At the r2SCAN ΔSCF level, the Be–Li complex (Be<sub>Ga</sub>–Li<sub>i</sub>) in monoclinic Ga<sub>2</sub>O<sub>3</sub> (charge 0, on the Ga site with 4 O at 1.84 to 1.87 Å, atom: Be with 3 O at 1.55 to 1.59 Å and 1 Li at 2.27 Å, part of the defect) (remark: such values missed their lab check, which had only other elements; functionals differ on Be's initial-state shifts) shows an initial-state component of the Be 1s XPS chemical shift, referenced to beryllium substituting for gallium in the -1 charge state of 0.33 eV and a final-state screening term in ΔE<sub>B</sub>(Be 1s) relative to Be_Ga(q = -1) of 0.16 eV.